Fe5PdNi6 (Cmmm), -1.5% uniaxial strain along [100] by MACE-MPA-0 (machine-learned potential) -> V/N 11.7 Å³ per atom